According to DD-PBE0 on HSE06 geometries, the complex formed by zirconium incorporated on the aluminum sublattice and silicon incorporated on the aluminum sublattice (ZrAl–SiAl) in wurtzite aluminium nitride (charge 0, spin 1, about C1 symmetry, nucleus: Al with 4 N at 1.87 to 1.92 Å, 2.88 Å from the atom with the most spin) has a ²⁷Al quadrupolar coupling constant of -2.15 MHz and an atomic spin population (Voronoi partitioning) of 0.053 electrons.
At the DD-PBE0 on HSE06 geometries level, the complex formed by lanthanum incorporated on the aluminum sublattice and gallium incorporated on the aluminum sublattice (LaAl–GaAl) in α-aluminium oxide (charge +1, spin 1/2, about C1 symmetry, nucleus: Al with 6 O at 1.85 to 1.98 Å, 1.87 Å from the atom with the most spin) shows a ²⁷Al quadrupolar coupling constant of -2.01 MHz and an atomic spin population (Voronoi partitioning) of -0.006 electrons.